First-principles data

Compound  Symmetry  Theory  Remark  Energy of mixing ΔE_mix (reference states: ZnAl2O4 and ZnIn2O4, both in space group Fd-3m) [meV/atom]
InAlZnO4  #74  AM05  doubtful: it includes the strain energy of another functional's geometry  61.63